Computed values

At the hybrid DFT (HSE06) level, the N-for-O substitution in amorphous In-Ga oxide with 1 In to every 1 Ga (n-type limit (EF at the CBM), references ½N2 and ½O2) (remark: a learned potential made the glass; not checked against measurements, and a related check on crystals missed; a single hole may be bound too weakly) shows a root-mean-square deviation of the formation energy from its site average, charge 0 of 0.17 eV.

At the HSE06 (relaxed in HSE06) level, O at an interstitial site in amorphous In-Ga-Zn oxide (In:Ga:Zn = 5:1:6 at. ratio) (Fermi energy at EC, chemical potential set by ½O2) (remark: a learned potential made the glass; not checked against measurements, and a related check on crystals missed) shows a root-mean-square deviation of the formation energy from its site average, charge 0 of 0.29 eV, a root-mean-square deviation of the formation energy from its site average, charge -1 of 0.27 eV and a root-mean-square deviation of the formation energy from its site average, charge -2 of 0.33 eV.

At the DFT (r2SCAN) level, V_OH defect (one H inside an O vacancy) in a-In-Ga-Zn-O with In:Ga:Zn = 4:2:3 (n-type limit (EF at the CBM), references ½O2 and ½H2) (remark: a learned potential made the glass; not checked against measurements) shows a root-mean-square deviation of the formation energy from its site average, charge +1 of 0.26 eV.

According to HSE06 (relaxed in HSE06), V_O defect in amorphous In-Zn oxide, In/Zn = 1/2 (Fermi energy at EC, chemical potential set by ½O2) (remark: a learned potential made the glass; not checked against measurements) has a root-mean-square deviation of the formation energy from its site average, charge +2 of 0.67 eV.

At the HSE06 (relaxed in HSE06) level, Cl at an interstitial site in amorphous In-Ga-Zn oxide (In:Ga:Zn = 2:1:2 at. ratio) (Fermi energy at EC, chemical potential set by ½Cl2) (remark: a learned potential made the glass; not checked against measurements) shows a root-mean-square deviation of the formation energy from its site average, charge -1 of 0.45 eV.

At the DD-PBE0 level, nitrogen substituting for oxygen in amorphous Ga2O3 (n-type limit (EF at the CBM), references ½N2 and ½O2) (remark: a learned potential made the glass; not checked against measurements, and a related check on crystals missed) shows a root-mean-square deviation of the formation energy from its site average, charge +1 of 0.41 eV and a root-mean-square deviation of the formation energy from its site average, charge -1 of 0.30 eV.

At the HISS level, V_O defect in amorphous In-Zn oxide, In/Zn = 1/3 (Fermi energy at EC, chemical potential set by ½O2) (remark: a learned potential made the glass; not checked against measurements; some of its traps are shallow in r2SCAN, and may ionise in a larger cell) shows a root-mean-square deviation of the formation energy from its site average, charge 0 of 0.35 eV.

According to hybrid DFT (HSE06), oxygen vacancy occupied by two hydrogen atoms in low-density amorphous InGaZnO4 (4.75 g/cm³) (n-type limit (EF at the CBM), references ½O2 and ½H2) (remark: a learned potential made the glass; not checked against measurements) has a root-mean-square deviation of the formation energy from its site average, charge +2 of 0.52 eV and a root-mean-square deviation of the formation energy from its site average, charge 0 of 0.50 eV.

According to DD-PBE0, amorphous indium gallium oxide (In:Ga = 1:2 in atomic ratio) with interstitial fluorine (Fermi energy at EC, chemical potential set by ½F2) (remark: a learned potential made the glass; not checked against measurements) has a root-mean-square deviation of the formation energy from its site average, charge -1 of 0.29 eV.

According to DFT (r2SCAN), V_O defect in amorphous In-Ga oxide, In/Ga = 3/1 (Fermi energy at EC, chemical potential set by ½O2) (remark: a learned potential made the glass; not checked against measurements) has a root-mean-square deviation of the formation energy from its site average, charge +2 of 0.54 eV.

At the hybrid DFT (HSE06) level, Cl at an interstitial site in amorphous In-Ga-Zn oxide (In:Ga:Zn = 2:1:1 at. ratio) (Fermi energy at EC, chemical potential set by ½Cl2) (remark: a learned potential made the glass; not checked against measurements) shows a root-mean-square deviation of the formation energy from its site average, charge -1 of 0.64 eV.

At the DD-PBE0 level, V_OH defect (one H inside an O vacancy) in a-In-Ga-Zn-O with In:Ga:Zn = 1:4:1 (n-type limit (EF at the CBM), references ½O2 and ½H2) (remark: a learned potential made the glass; not checked against measurements) shows a root-mean-square deviation of the formation energy from its site average, charge +1 of 0.37 eV.